Computed values

Q: What does DFT (PBEsol) give for rhombohedral Zr₃Si₃N₈ (R3̄m, rhombohedral)?
A: The ρ_calc is 5.152 g cm⁻³, the mean NN distance is 1.970 Å, the lattice parameter a is 5.876 Å, the c lattice constant is 15.20 Å and the mean separation ⟨d⟩ between zirconium and its 4 closest neighbors is 2.090 Å.

Task: estimate the optB86b-vdW result for the point defect As_{Se} in trigonal In₄Te₂SeS (P3m1, trigonal) (1 of 4 replaced) (remark: doubtful: the moment doesn't fit the electron count, so bands are partly filled on this k-mesh).
Answer: net μ_spin per cell 0.556 μ_B and highest spin magnetic moment among all atomic sites 0.045 μ_B

Task: estimate the DFT (PBE) result for the point defect O_{F} in tetragonal potassium tetrafluoroaurate (I4/mcm, tetragonal) (1 of 16 replaced).
Answer: lattice parameter a 6.236 Å, c lattice constant 11.48 Å, average nearest-neighbor distance at the doped site 1.896 Å and volumetric strain based on volume per atom 0.398 %

Q: What does LDA (VWN) give for the (100) face of tetragonal PdAu₃ (I4/mmm, tetragonal) (t_film = 8.1 Å)?
A: The calculated VBM–CBM gap is 0.00 eV.

Q: What does DFT (PBE) give for the (112̄0) face of trigonal LaAl₂Ge₂ (P3̄m1, trigonal) (t_film = 6.5 Å)?
A: The mean NN distance is 2.663 Å, the film thickness (nucleus to nucleus) is 4.656 Å and the minimum distance between any two atoms is 2.548 Å.

Q: What does r²SCAN+D3(BJ) give for SiS2-type beryllium iodide?
A: The calculated VBM–CBM gap is 4.30 eV.

Task: estimate the PET-OMat-S (machine-learned potential) result for orthorhombic Ga₃Sb₂P (Imm2, orthorhombic).
Answer: formation energy from the elements -0.20 eV per atom

Q: What does DFT (r2SCAN) give for the (001) surface of CdSb (Pbca) (8.7 Å film)?
A: The ionisation energy is 4.67 eV.